Simulation summary

## Mg_In-H complex near the a-HfO2/a-In2O3 interface, 3.0 Å into the amorphous In2O3 from interface 1
DFT (r2SCAN) results
remark: one site in one model; the glass itself may hold the carrier; its depth differs with its charge; the same calculation in HSE06 missed its lab check
transition level above valence band of amorphous In2O3 (+2/0): 0.45 eV